Relaxed structures from a DFT study of these cases:
- an O vacancy with added 2 H near the interface of amorphous HfO2 on amorphous SiO2
- an O vacancy near the interface of amorphous HfO2 on amorphous SiO2

They can include metastable forms and reference structures, such as a clean host or a free molecule. Learned potentials proposed many of the starting structures, and made any amorphous part.

A periodic cell (H2Hf40O149Si35, charge +2), relaxed in r2SCAN:
226
Lattice="11 0 0 0 11 0 0 0 24.3671" pbc="T T T"
O 7.063 3.703 0.096
Hf 8.054 7.343 0.131
Si 8.024 2.386 0.172
Hf 3.324 10.715 0.219
O 1.205 3.248 0.58
O 0.833 8.691 0.581
O 7.01 1.283 0.906
Hf 4.357 7.556 0.886
O 9.323 2.782 1.102
Hf 10.623 4.598 1.136
O 6.263 8.015 1.208
O 1.668 0.202 1.354
O 9.059 8.714 1.396
Hf 7.271 10.062 1.435
Hf 10.825 10.339 1.368
O 8.734 5.838 1.516
O 4.009 0.863 1.867
O 3.507 9.254 1.855
O 9.011 0.136 1.98
Hf 2.249 2.078 2.065
O 0.661 5.846 2.294
Hf 5.696 1.936 2.538
O 4.207 3.346 2.5
O 3.454 6.681 2.479
O 0.203 1.377 2.988
O 7.393 2.974 2.994
O 0.194 9.081 3.018
O 5.876 10.861 2.96
Hf 9.273 1.853 3.116
O 9.824 4.082 3.246
Hf 7.92 4.95 3.194
Hf 1.634 7.583 3.221
O 7.51 9.067 3.246
O 1.557 3.449 3.414
Hf 9.337 8.229 3.401
Hf 3.716 10.418 3.485
O 5.991 5.449 3.635
Hf 4.014 5.056 3.661
O 2.667 1.05 3.984
Hf 0.385 4.941 4.341
O 8.331 6.617 4.347
O 8.179 0.543 4.384
O 10.898 7.053 4.414
O 2.783 8.749 4.448
O 2.187 5.963 4.596
O 5.644 1.913 4.745
Hf 6.734 10.031 4.778
H 6.427 2.469 4.926
Hf 1.148 1.938 5.017
O 9.998 2.254 5.225
O 4.748 10.21 5.177
O 3.886 3.867 5.323
O 9.23 9.071 5.297
O 7.617 4.338 5.49
O 6.177 8.165 5.476
O 4.493 6.288 5.557
Hf 6.553 6.184 5.697
O 0.327 0.111 5.762
O 1.277 3.842 5.83
O 10.149 5.234 6.048
Hf 9.26 0.271 6.06
Hf 4.142 8.385 6.118
Hf 9.842 7.246 6.229
Hf 4.393 2.261 6.477
Hf 9.077 3.543 6.639
Hf 2.752 5.171 6.57
H 7.442 10.49 6.57
O 2.429 1.644 6.677
O 8.218 1.711 7.078
O 8.048 6.775 7.056
O 0.472 8.009 7.116
O 2.792 9.781 7.321
O 3.149 7.049 7.413
Hf 0.82 10.034 7.363
O 5.037 0.56 7.475
O 5.879 2.984 7.665
O 9.733 10.346 7.802
O 3.426 3.699 7.929
O 5.101 8.782 7.883
O 10.948 3.04 8.011
O 1.273 5.483 8.024
O 5.827 5.813 8.092
Hf 6.721 1.183 8.435
O 8.748 4.224 8.533
Hf 1.793 2.262 8.554
O 0.858 0.492 8.766
Hf 1.701 7.382 8.808
Hf 4.054 10.353 8.921
Hf 7.801 6.084 8.967
Hf 10.818 4.647 9.241
O 9.812 6.515 9.201
Hf 5.085 4.117 9.294
Hf 4.924 7.406 9.337
O 3.395 1.308 9.443
O 0.457 8.946 9.508
O 3.201 8.523 9.628
O 6.129 10.515 9.602
O 8.47 1.293 9.685
O 6.963 7.677 9.772
Hf 10.032 10.919 9.777
O 3.777 5.829 9.91
O 6.003 2.285 10.076
O 1.377 3.536 10.268
O 6.843 4.735 10.256
O 1.066 6.272 10.496
O 9.077 9.328 10.648
Hf 7.995 3.069 10.672
O 9.863 3.797 10.944
Hf 10.419 7.723 10.863
O 3.978 3.669 11.025
Hf 7.067 9.387 11.035
O 10.816 0.942 11.208
O 3.894 10.6 11.23
O 5.131 8.354 11.262
Hf 4.156 1.68 11.409
Hf 2.583 5.097 11.496
O 8.964 6.683 11.828
Hf 0.269 2.659 11.951
O 7.393 10.963 12.137
Si 4.188 9.324 12.189
O 2.355 1.905 12.337
O 7.837 2.517 12.503
O 0.362 7.934 12.54
O 5.428 1.573 12.874
O 1.089 4.383 12.982
O 3.512 5.948 12.997
O 7.277 8.235 12.963
O 2.942 8.713 13.003
Si 7.002 1.227 13.062
Si 8.407 7.063 13.282
O 5.254 9.764 13.365
O 0.342 1.952 13.815
Si 1.865 1.453 13.865
O 2.01 10.883 13.981
O 7.731 5.85 14.094
Si 0.075 7.65 14.101
Si 6.185 8.695 14.15
O 9.701 4.199 14.238
O 9.467 7.8 14.264
Si 0.289 4.614 14.444
Si 4.35 6.064 14.377
O 5.386 7.334 14.404
Si 2.325 9.374 14.371
O 7.418 0.931 14.587
O 5.09 4.63 14.583
O 0.482 6.197 14.634
O 2.836 2.2 14.887
O 0.969 8.705 14.916
Si 8.431 4.779 15.108
O 7.07 9.404 15.297
O 3.417 9.316 15.553
O 7.255 3.821 15.708
O 3.496 6.312 15.745
O 0.746 3.932 15.827
Si 7.685 10.873 15.762
Si 5.637 3.923 15.949
O 9.241 10.937 16.236
O 4.987 2.464 16.255
Si 3.435 2.022 16.382
O 9.142 5.496 16.366
O 0.34 1.469 16.842
O 3.12 0.531 16.889
Si 3.383 9.959 17.04
O 6.871 0.291 17.081
Si 0.935 2.979 17.122
O 5.105 4.837 17.198
Si 4.23 6.217 17.201
Si 10.043 0.682 17.447
O 2.54 2.95 17.365
O 5.345 7.364 17.452
O 4.797 9.848 17.723
Si 8.968 5.743 17.949
O 2.387 9.099 17.975
O 9.182 1.828 18.237
O 7.665 6.59 18.217
Si 6.191 10.391 18.215
O 3.117 6.497 18.345
O 0.199 3.497 18.474
O 10.249 6.554 18.486
Si 6.47 7.539 18.604
O 7.034 9.059 18.588
O 10.41 10.598 18.602
O 8.743 4.357 18.738
Si 2.618 7.893 19.044
Si 9.721 3.128 19.053
O 5.98 0.294 19.517
O 1.238 7.619 19.775
Si 10.695 7.234 19.872
O 5.928 7.11 20.077
Si 9.907 10.202 20.094
O 3.667 8.378 20.2
O 9.872 8.592 20.215
O 8.443 10.793 20.427
Si 7.038 0.535 20.689
O 9.7 2.897 20.674
O 7.221 2.122 20.824
O 10.486 6.161 21.085
Si 4.74 7.546 21.084
O 10.92 10.857 21.191
Si 8.39 2.879 21.627
O 3.959 6.27 21.712
O 7.843 4.345 22.031
O 6.366 10.981 22.045
O 5.42 8.489 22.251
Si 0.439 0.31 22.636
O 1.002 1.847 22.605
Si 10.673 6.555 22.641
O 1.047 7.474 22.635
O 5.219 4.2 22.676
O 2.607 4.085 22.781
Si 3.89 5.119 22.863
O 8.588 2.067 23.047
Si 6.151 9.726 22.995
O 1.745 10.262 22.983
Si 6.7 4.628 23.15
O 9.438 7.431 23.148
Si 1.975 2.785 23.514
O 6.762 6.159 23.584
Si 1.61 8.645 23.551
O 10.774 5.309 23.695
O 3.21 8.586 23.848
O 7.527 9.335 23.781
O 10.473 0.019 23.876
O 3.08 1.775 24.156
O 3.931 5.877 24.288
O 5.297 10.267 24.296

A periodic cell (H2Hf40O149Si35, charge +3, net moment 1 μB), relaxed in r2SCAN:
226
Lattice="11 0 0 0 11 0 0 0 24.3671" pbc="T T T"
Si 8.163 2.417 0.185
O 7.218 3.752 0.156
Hf 3.299 10.746 0.265
O 1.405 3.082 0.455
O 0.915 8.72 0.536
O 7.215 1.267 0.924
Hf 4.349 7.59 0.904
O 9.507 2.825 1.087
O 9.166 8.863 1.115
Hf 0.07 4.461 1.242
O 6.236 8.123 1.18
Hf 10.82 10.305 1.237
O 1.595 0.367 1.342
Hf 7.346 10.103 1.39
O 8.489 6.253 1.707
O 4.015 0.883 1.93
O 3.406 9.271 1.998
O 9.195 0.226 2.226
Hf 2.295 2.176 2.169
O 0.253 6.285 2.309
O 4.213 3.322 2.504
O 3.41 6.726 2.485
Hf 5.716 1.929 2.641
O 1.645 4.149 2.747
Hf 9.537 7.721 2.843
O 0.161 9.089 2.914
O 5.976 10.686 2.877
O 7.469 2.958 3.026
O 0.392 1.909 3.147
Hf 9.357 2.031 3.071
O 7.84 8.923 3.084
O 9.822 4.203 3.182
Hf 1.708 7.781 3.241
Hf 7.814 5.019 3.258
Hf 3.857 5.04 3.604
Hf 3.826 10.498 3.567
O 5.892 5.393 3.69
O 2.596 1.083 4.059
Hf 0.295 5.143 4.296
O 8.466 6.621 4.343
O 10.909 7.266 4.512
O 5.353 1.71 4.584
O 2.112 6.058 4.586
O 2.744 8.881 4.562
Hf 6.888 9.546 4.637
O 7.679 0.513 4.744
H 6.899 1.124 4.876
Hf 1.027 1.786 5.162
O 9.836 2.109 5.207
O 4.923 10.02 5.156
O 3.779 3.839 5.282
O 1.197 3.778 5.504
O 7.619 4.338 5.475
O 6.112 7.879 5.459
O 4.337 6.206 5.594
O 8.726 9.228 5.646
O 0.2 0.021 5.886
Hf 6.368 5.947 5.903
O 10.109 5.258 6.037
Hf 9.666 7.304 6.132
Hf 4.094 8.323 6.115
Hf 9.176 0.205 6.182
Hf 4.385 2.194 6.325
Hf 2.662 5.145 6.539
Hf 9.071 3.524 6.634
O 2.402 1.633 6.711
O 8.119 1.675 7.128
O 7.96 6.682 7.066
O 0.288 8.009 7.158
H 6.969 10.146 7.219
O 3.069 7.013 7.422
O 2.688 9.779 7.375
O 5.007 0.528 7.454
O 5.767 2.984 7.617
Hf 0.723 9.976 7.56
O 10.934 3.042 7.891
O 3.317 3.734 7.933
O 5.047 8.759 7.867
O 9.604 10.412 7.935
O 1.171 5.462 7.974
O 5.748 5.777 8.035
Hf 6.615 1.235 8.494
O 8.704 4.204 8.513
Hf 1.771 2.244 8.592
Hf 1.625 7.328 8.797
O 0.738 0.533 8.88
Hf 4.005 10.328 8.924
Hf 7.77 6.085 8.987
Hf 10.756 4.616 9.225
Hf 4.967 4.098 9.272
O 9.752 6.476 9.273
O 3.366 1.286 9.441
Hf 4.857 7.388 9.353
O 0.43 8.924 9.523
O 3.151 8.489 9.623
O 6.075 10.517 9.617
O 8.384 1.369 9.74
O 6.906 7.689 9.743
O 3.732 5.809 9.914
Hf 9.89 10.995 9.906
O 5.913 2.327 10.094
O 6.749 4.765 10.228
O 1.281 3.495 10.258
O 1.021 6.235 10.483
Hf 7.909 3.13 10.718
O 9.025 9.309 10.683
O 9.797 3.797 10.946
Hf 10.38 7.71 10.899
O 3.876 3.645 11.018
Hf 7.006 9.366 11.071
O 3.833 10.574 11.224
O 5.078 8.327 11.261
O 10.705 0.92 11.362
Hf 4.076 1.659 11.433
Hf 2.527 5.09 11.527
O 8.932 6.67 11.861
Hf 0.195 2.669 12.002
O 7.38 10.992 12.091
Si 4.143 9.307 12.192
O 2.278 1.883 12.346
O 7.746 2.554 12.534
O 0.355 7.886 12.558
O 5.371 1.539 12.866
O 1.056 4.383 12.99
O 3.475 5.936 13.003
O 7.256 8.229 12.974
O 2.919 8.706 13.034
Si 6.953 1.221 13.053
Si 8.388 7.062 13.318
O 5.254 9.758 13.323
Si 1.816 1.439 13.893
O 0.303 1.97 13.864
O 1.956 10.868 13.998
O 7.711 5.861 14.142
Si 0.064 7.632 14.129
O 9.673 4.197 14.23
Si 6.152 8.687 14.155
O 9.457 7.808 14.28
Si 4.32 6.053 14.385
O 5.343 7.332 14.385
Si 2.307 9.37 14.406
Si 0.26 4.601 14.469
O 7.385 0.904 14.562
O 5.071 4.626 14.582
O 0.46 6.179 14.667
O 2.821 2.175 14.886
O 0.96 8.683 14.943
Si 8.415 4.767 15.132
O 7.032 9.392 15.299
O 3.418 9.322 15.571
O 7.234 3.808 15.713
O 0.72 3.893 15.83
O 3.473 6.305 15.752
Si 7.651 10.866 15.753
Si 5.617 3.918 15.953
O 9.203 10.934 16.226
O 4.966 2.46 16.252
Si 3.42 2.008 16.388
O 9.153 5.45 16.393
O 3.114 0.519 16.9
O 0.321 1.422 16.872
O 6.811 0.303 17.045
Si 0.912 2.942 17.128
Si 3.374 9.949 17.072
O 5.091 4.834 17.199
Si 4.218 6.214 17.207
O 2.516 2.931 17.366
O 5.333 7.367 17.437
Si 10.014 0.631 17.46
O 4.77 9.843 17.795
Si 8.943 5.697 17.976
O 2.368 9.079 17.986
O 7.646 6.568 18.19
Si 6.187 10.398 18.208
O 9.175 1.773 18.279
O 3.111 6.485 18.356
O 0.169 3.488 18.459
O 7.057 9.066 18.526
O 10.219 6.476 18.563
Si 6.476 7.552 18.572
O 10.326 10.491 18.577
O 8.692 4.303 18.745
Si 9.708 3.099 19.056
Si 2.598 7.873 19.058
O 6.026 0.313 19.503
O 1.217 7.595 19.783
Si 10.693 7.16 19.936
O 5.949 7.165 20.061
Si 9.879 10.121 20.095
O 3.636 8.346 20.229
O 9.849 8.512 20.281
O 8.434 10.727 20.499
Si 7.056 0.541 20.699
O 9.753 2.904 20.68
O 7.289 2.121 20.828
Si 4.759 7.552 21.081
O 10.955 10.805 21.113
O 10.576 6.072 21.155
Si 8.449 2.886 21.631
O 4.065 6.236 21.729
O 6.301 0.056 22.038
O 7.889 4.347 22.043
O 5.402 8.531 22.239
Si 0.485 0.284 22.54
O 1.098 1.796 22.481
O 1.145 7.419 22.646
O 2.712 4.042 22.738
Si 10.808 6.445 22.713
O 5.284 4.145 22.778
Si 3.967 5.098 22.887
O 1.772 10.234 22.93
Si 6.081 9.8 22.978
O 8.678 2.095 23.054
Si 6.768 4.611 23.182
O 9.527 7.252 23.221
Si 2.146 2.662 23.375
O 6.751 6.162 23.549
Si 1.679 8.642 23.503
O 7.492 9.39 23.701
O 10.486 0.035 23.774
O 0.016 5.258 23.825
O 3.273 1.62 23.895
O 3.264 8.62 23.879
O 3.956 5.894 24.306
O 5.274 10.324 24.311
Hf 7.986 7.437 24.355

A periodic cell (H2Hf40O149Si35, charge +3, net moment 1 μB), relaxed in r2SCAN:
226
Lattice="11 0 0 0 11 0 0 0 24.3671" pbc="T T T"
O 7.032 3.688 0.102
Hf 8.021 7.345 0.101
Si 8.003 2.377 0.159
Hf 3.278 10.706 0.223
O 0.794 8.658 0.534
O 1.176 3.254 0.635
O 6.997 1.267 0.904
Hf 4.327 7.553 0.885
O 9.301 2.779 1.095
Hf 10.568 4.614 1.105
O 6.232 8.021 1.216
Hf 10.784 10.277 1.302
O 1.603 0.199 1.353
O 9.036 8.699 1.391
Hf 7.25 10.057 1.43
O 8.709 5.816 1.48
O 3.961 0.848 1.888
O 3.443 9.238 1.868
O 9.015 0.126 1.982
Hf 2.21 2.055 2.093
O 0.622 5.823 2.32
Hf 5.669 1.932 2.517
O 4.164 3.332 2.505
O 3.421 6.673 2.492
O 0.209 1.45 3.025
O 7.37 2.956 2.991
O 0.186 9.066 2.996
O 5.855 10.864 2.954
Hf 9.255 1.847 3.108
O 9.792 4.076 3.244
Hf 7.881 4.941 3.157
Hf 1.637 7.597 3.248
O 7.503 9.08 3.249
Hf 9.322 8.233 3.405
Hf 3.706 10.405 3.488
O 1.595 3.458 3.576
O 5.957 5.433 3.626
Hf 3.979 5.043 3.655
O 2.62 1.002 3.992
Hf 0.324 4.973 4.312
O 8.307 6.606 4.302
O 8.172 0.543 4.392
O 10.886 7.071 4.429
O 2.778 8.746 4.475
O 2.159 5.954 4.634
O 5.612 1.931 4.733
Hf 6.725 10.046 4.775
H 6.397 2.49 4.897
Hf 1.102 1.845 5.039
O 9.985 2.242 5.24
O 4.741 10.229 5.186
O 3.854 3.891 5.345
O 9.219 9.056 5.312
O 7.596 4.341 5.472
O 6.178 8.183 5.481
O 4.487 6.316 5.561
Hf 6.555 6.198 5.673
O 0.305 0.064 5.774
O 1.263 3.828 5.849
O 10.152 5.229 6.029
Hf 9.238 0.257 6.083
Hf 4.159 8.421 6.14
Hf 9.861 7.262 6.253
Hf 4.394 2.273 6.484
Hf 9.04 3.546 6.62
Hf 2.82 5.249 6.596
H 7.431 10.486 6.567
O 2.43 1.649 6.677
O 8.053 6.762 7.034
O 8.211 1.713 7.092
O 0.496 8.023 7.12
O 2.785 9.797 7.354
Hf 0.812 10.04 7.42
O 5.038 0.581 7.486
O 3.219 7.075 7.472
O 5.877 3.005 7.671
O 9.716 10.346 7.827
O 0.028 3.128 7.851
O 3.428 3.723 7.933
O 5.119 8.821 7.897
O 1.29 5.528 7.976
O 5.832 5.825 8.093
Hf 6.714 1.207 8.459
O 8.784 4.235 8.517
Hf 1.829 2.272 8.573
O 0.81 0.555 8.777
Hf 1.722 7.407 8.828
Hf 4.074 10.366 8.948
Hf 7.804 6.101 8.96
Hf 10.833 4.683 9.209
O 9.828 6.544 9.152
Hf 5.088 4.136 9.308
Hf 4.932 7.42 9.333
O 3.403 1.323 9.45
O 0.475 8.968 9.504
O 3.212 8.544 9.65
O 6.143 10.541 9.616
O 8.475 1.333 9.694
O 6.975 7.699 9.753
Hf 10.006 10.954 9.807
O 3.784 5.845 9.92
O 6.005 2.312 10.092
O 1.361 3.539 10.23
O 6.856 4.755 10.249
O 1.057 6.263 10.462
Hf 8.001 3.096 10.696
O 9.083 9.34 10.658
O 9.877 3.82 10.91
Hf 10.411 7.733 10.851
O 3.97 3.684 11.032
Hf 7.07 9.396 11.055
O 10.802 0.953 11.24
O 3.913 10.618 11.233
O 5.142 8.367 11.253
Hf 4.161 1.696 11.436
Hf 2.592 5.116 11.518
O 8.944 6.685 11.777
Hf 0.268 2.681 11.957
O 7.412 10.982 12.138
Si 4.196 9.332 12.187
O 2.349 1.927 12.332
O 7.852 2.532 12.52
O 0.374 7.88 12.515
O 5.443 1.588 12.883
O 1.101 4.402 12.976
O 3.526 5.968 13
O 7.277 8.229 12.953
O 2.936 8.728 12.979
Si 7.017 1.236 13.077
Si 8.4 7.043 13.247
O 5.27 9.762 13.357
O 0.344 1.984 13.819
Si 1.862 1.468 13.867
O 1.997 10.896 13.949
O 7.727 5.822 14.044
Si 0.078 7.633 14.085
O 9.715 4.209 14.227
O 9.468 7.77 14.223
Si 6.198 8.697 14.156
Si 2.308 9.387 14.346
Si 4.361 6.069 14.39
O 5.399 7.338 14.42
Si 0.302 4.617 14.456
O 7.421 0.935 14.6
O 5.091 4.63 14.579
O 0.504 6.199 14.648
O 2.847 2.2 14.882
O 0.946 8.723 14.876
Si 8.43 4.778 15.089
O 7.096 9.407 15.288
O 3.4 9.319 15.521
O 7.259 3.819 15.693
O 3.497 6.311 15.749
O 0.754 3.933 15.836
Si 7.722 10.871 15.764
Si 5.642 3.916 15.944
O 5.001 2.451 16.244
O 9.287 10.946 16.197
O 9.124 5.522 16.339
Si 3.447 2.016 16.381
O 0.369 1.47 16.844
O 3.116 0.527 16.88
Si 3.398 9.955 17.012
O 6.954 0.27 17.115
Si 0.956 2.98 17.133
O 5.103 4.825 17.192
Si 4.214 6.196 17.214
Si 10.064 0.684 17.431
O 2.562 2.955 17.362
O 5.31 7.352 17.497
O 4.845 9.857 17.62
Si 8.956 5.751 17.927
O 2.426 9.088 17.961
O 9.203 1.83 18.22
O 7.635 6.563 18.212
Si 6.208 10.372 18.209
O 3.084 6.463 18.346
O 0.22 3.493 18.487
O 10.226 6.584 18.458
Si 6.452 7.512 18.632
O 7.015 9.03 18.627
O 10.4 10.588 18.584
O 8.761 4.358 18.709
Si 9.731 3.13 19.042
Si 2.614 7.877 19.031
O 5.954 0.272 19.508
Si 10.678 7.25 19.847
O 1.22 7.64 19.752
O 5.925 7.073 20.11
Si 9.893 10.211 20.078
O 3.665 8.353 20.191
O 9.859 8.603 20.22
O 8.429 10.804 20.418
Si 7.014 0.529 20.677
O 9.676 2.901 20.666
O 7.19 2.117 20.816
O 10.463 6.163 21.052
Si 4.724 7.525 21.093
O 10.914 10.881 21.164
Si 8.362 2.876 21.611
O 3.929 6.263 21.735
O 7.811 4.337 22.034
O 6.345 10.975 22.039
O 5.39 8.479 22.265
Si 0.413 0.314 22.617
O 0.965 1.855 22.644
Si 10.656 6.55 22.607
O 1.032 7.469 22.593
O 5.183 4.185 22.692
O 2.57 4.086 22.82
Si 3.86 5.111 22.881
O 8.566 2.064 23.037
Si 6.113 9.729 22.991
O 1.722 10.266 22.977
O 9.42 7.413 23.14
Si 6.667 4.614 23.151
Si 1.591 8.635 23.513
Si 1.938 2.79 23.553
O 6.728 6.145 23.592
O 10.77 5.306 23.669
O 3.183 8.584 23.848
O 7.49 9.335 23.784
O 10.427 10.991 23.837
O 3.039 1.778 24.202
O 3.91 5.869 24.309
O 5.253 10.272 24.294

A periodic cell (H2Hf40O149Si35, charge +4), relaxed in r2SCAN:
226
Lattice="11 0 0 0 11 0 0 0 24.3671" pbc="T T T"
Hf 8.024 7.445 0.065
Si 8.096 2.422 0.193
O 7.237 3.811 0.177
Hf 3.373 10.66 0.224
O 1.377 3.214 0.487
Hf 4.4 7.491 0.838
O 7.014 1.354 0.883
O 1.054 8.635 0.894
O 9.415 2.725 1.148
O 6.257 8.118 1.11
Hf 10.853 4.375 1.154
O 9.085 8.86 1.252
Hf 7.255 10.12 1.317
O 1.756 0.264 1.46
Hf 10.836 10.467 1.58
O 4.128 0.859 1.838
O 8.624 6.302 1.848
O 3.673 9.274 1.822
O 8.911 0.19 2.037
Hf 2.496 2.153 1.972
O 0.684 5.826 2.245
O 3.457 6.694 2.447
O 4.221 3.367 2.501
Hf 5.742 1.929 2.559
O 7.388 3.012 3.007
O 5.956 10.858 2.95
Hf 1.556 7.622 3.078
Hf 9.239 7.971 3.095
O 7.488 8.949 3.105
O 0.01 9.053 3.077
O 0.014 1.036 3.18
Hf 9.196 1.85 3.171
O 1.333 3.327 3.206
O 9.784 4.101 3.22
Hf 7.899 4.995 3.284
Hf 3.726 10.413 3.453
Hf 4.024 5.131 3.675
O 5.985 5.468 3.695
O 2.74 1.131 3.939
Hf 0.379 4.93 4.28
O 10.822 7.011 4.318
O 2.734 8.768 4.352
O 8.052 0.528 4.506
O 2.159 5.939 4.534
O 8.28 6.617 4.496
Hf 6.804 9.866 4.638
O 5.653 2.008 4.772
Hf 1.149 1.863 4.936
H 6.264 2.768 4.888
O 4.808 10.145 5.098
O 9.968 2.179 5.267
O 3.857 3.865 5.305
O 8.978 9.132 5.332
O 7.609 4.286 5.527
O 4.441 6.286 5.545
O 6.166 8.108 5.519
O 1.254 3.786 5.708
O 0.432 0.008 5.768
Hf 6.512 6.139 5.821
Hf 9.451 0.098 5.914
O 10.133 5.212 6.018
H 7.415 1.612 6.106
Hf 9.753 7.262 6.11
Hf 4.103 8.38 6.078
Hf 4.341 2.252 6.48
Hf 2.701 5.154 6.531
Hf 9.173 3.573 6.647
O 2.389 1.634 6.662
O 7.972 1.509 6.902
O 8.062 6.761 7.1
O 0.378 7.992 7.063
O 3.062 7.042 7.35
O 2.774 9.787 7.278
O 5.053 0.516 7.424
Hf 0.827 9.967 7.469
O 5.811 2.968 7.713
O 9.655 10.432 7.748
O 3.376 3.696 7.909
O 5.054 8.759 7.857
O 10.902 3.027 7.972
O 1.223 5.432 7.995
O 5.816 5.814 8.047
O 8.718 4.206 8.517
Hf 6.579 1.199 8.582
Hf 1.763 2.244 8.553
O 0.796 0.491 8.809
Hf 1.655 7.312 8.783
Hf 4.013 10.319 8.912
Hf 7.801 6.094 8.999
Hf 5.017 4.126 9.312
Hf 10.791 4.624 9.273
O 9.796 6.476 9.266
Hf 4.895 7.396 9.328
O 3.391 1.292 9.408
O 0.432 8.922 9.437
O 8.423 1.38 9.571
O 3.152 8.494 9.583
O 6.053 10.502 9.625
O 6.933 7.692 9.753
Hf 9.932 10.965 9.775
O 3.746 5.812 9.877
O 5.938 2.307 10.157
O 6.796 4.752 10.249
O 1.324 3.488 10.254
O 1.047 6.245 10.492
O 9.042 9.323 10.608
Hf 7.961 3.115 10.691
Hf 10.408 7.735 10.881
O 3.912 3.651 11.025
O 9.832 3.798 10.959
Hf 7.03 9.353 11.09
O 10.669 0.944 11.232
O 5.084 8.327 11.237
O 3.832 10.572 11.218
Hf 4.104 1.653 11.435
Hf 2.542 5.082 11.528
O 8.975 6.686 11.845
O 7.421 0.02 12.022
Hf 0.228 2.634 11.994
Si 4.167 9.308 12.185
O 2.296 1.872 12.337
O 7.784 2.554 12.506
O 0.374 7.957 12.536
O 5.405 1.523 12.865
Si 6.996 1.218 13.03
O 1.071 4.361 12.975
O 3.489 5.939 12.988
O 7.292 8.227 12.954
O 2.971 8.694 13.056
Si 8.43 7.065 13.31
O 5.314 9.759 13.283
O 0.311 1.904 13.833
Si 1.844 1.427 13.892
O 2.038 10.864 13.998
O 7.743 5.872 14.132
Si 0.098 7.663 14.106
Si 6.185 8.681 14.142
O 9.69 4.201 14.217
O 9.49 7.825 14.266
Si 0.273 4.615 14.45
Si 4.335 6.06 14.37
O 5.364 7.334 14.354
Si 2.361 9.365 14.426
O 7.483 0.867 14.514
O 5.083 4.635 14.57
O 0.489 6.195 14.607
O 2.817 2.206 14.881
O 0.998 8.692 14.941
Si 8.434 4.77 15.127
O 7.077 9.37 15.281
O 3.459 9.322 15.603
O 7.244 3.819 15.703
O 3.486 6.328 15.732
Si 7.67 10.853 15.745
O 0.729 3.909 15.811
Si 5.627 3.94 15.95
O 4.96 2.492 16.255
O 9.185 10.912 16.329
Si 3.415 2.034 16.387
O 9.178 5.448 16.387
O 6.72 0.306 16.949
O 3.108 0.538 16.879
O 0.298 1.459 16.873
Si 0.903 2.972 17.125
Si 3.364 9.971 17.096
O 5.112 4.875 17.186
Si 4.233 6.253 17.188
O 2.506 2.949 17.367
O 5.345 7.413 17.401
Si 10.018 0.668 17.515
O 4.721 9.879 17.893
Si 8.962 5.738 17.963
O 2.337 9.101 17.99
O 7.684 6.648 18.139
Si 6.165 10.449 18.181
O 9.153 1.819 18.296
O 3.125 6.521 18.337
O 0.156 3.526 18.453
O 10.249 6.507 18.548
Si 6.49 7.6 18.535
O 7.046 9.127 18.514
O 10.419 10.603 18.682
O 8.691 4.364 18.767
Si 9.697 3.147 19.065
Si 2.601 7.896 19.057
O 6.078 0.436 19.428
O 1.24 7.607 19.824
Si 10.705 7.197 19.923
O 5.964 7.173 20.016
O 3.652 8.358 20.222
Si 9.903 10.158 20.158
O 9.855 8.544 20.257
O 8.452 10.783 20.487
Si 7.072 0.591 20.658
O 9.748 2.939 20.693
O 7.274 2.166 20.869
Si 4.772 7.536 21.043
O 10.569 6.114 21.148
O 10.894 10.747 21.32
Si 8.449 2.922 21.652
O 4.078 6.208 21.677
O 6.293 0.009 21.946
O 7.914 4.392 22.075
O 5.426 8.479 22.232
O 1.077 1.735 22.609
Si 0.434 0.227 22.739
O 2.706 4 22.666
O 5.31 4.142 22.749
Si 10.69 6.455 22.714
Si 3.968 5.063 22.823
O 1.053 7.367 22.881
Si 6.14 9.76 22.902
O 8.656 2.106 23.076
O 1.707 10.157 23.142
Si 6.772 4.649 23.195
O 9.456 7.354 23.162
Si 2.103 2.7 23.403
O 6.739 6.181 23.636
Si 1.638 8.557 23.747
O 7.54 9.388 23.668
O 10.713 5.194 23.776
O 3.265 8.534 23.865
O 10.514 0.034 24.037
O 3.196 1.731 24.124
O 5.336 10.34 24.224
O 3.914 5.809 24.258
